Calculated properties

When a sheet of Sb2SeTe2 in P21/m (2 layers) is calculated with LDA, the electron affinity (EA) is 4.67 eV.